Computed values

With r2SCAN+rVV10, we obtain for the reaction Si-O + H2 → Si-H + H-O of one molecule with one Si-O bond in amorphous SiO_x (x = 1.5) in a supercell of composition Si44O66 (attack on Si bonded to 4 O, cleaving one typical 1.6 Å bond to O that bridges 2 Si at 156°) (remark: this method missed its lab check on reaction energies; the glass is a bond-switching model; the attacked bond doesn't fully break) a ΔE_rxn (vs. free molecule + empty glass, negative = favourable) of 1.58 eV.
With B3LYP-D4/C-PCM, we obtain for aqueous OH⁻-induced Ge–Ge bond cleavage in Ge(OGeH3)2(GeH3)–GeH3, a cluster model for germanium beneath its native oxide (with 3 extra explicit water molecules and 1 M etchant, via an associative route) (remark: this method missed its lab check; ωB97M-V's barriers for Ge and SiGe are far above those from measured etch rates) a ΔG at 25 °C from the lower to the upper of the two points defining the ωB97M-V barrier of 79.3 kJ/mol.